DFT results

| formula | system | theory | remark | initial-state Al 2p ΔBE referenced to the defect-free host (1 atom, distance to defect center 2.9 Å, algebraic minimum over 2 nonequivalent sites at that distance) [eV] | average initial-state Al 2p core-level shift (CLS, binding-energy scale) from pristine bulk for 2 atoms in the shell 2.9 Å from the defect center, higher in value of the shell's 2 environments [eV] | mean initial-state Al 2p binding energy shift of 2 atoms at 3.1 Å from the defect centre, relative to the pristine crystal [eV] | initial-state ΔBE(Al 2p) vs. defect-free crystal (single atom at r = 3.2 Å from defect center) [eV] | mean initial-state Al 2p binding energy shift of 2 atoms at 3.5 Å from the defect centre, relative to the pristine crystal [eV] | mean initial-state Al 2p binding energy shift of 2 atoms at 3.7 Å from the defect centre, relative to the pristine crystal [eV] |
|---|---|---|---|---|---|---|---|---|---|
| wurtzite AlN | Be substituting for Al neighboring a N vacancy defect (Be(Al)–v(N)), charge +2 | r²SCAN | such values missed their lab check, which had only other elements | 0.95 | 1.71 | 0.64 | 1.33 | 0.57 | 0.57 |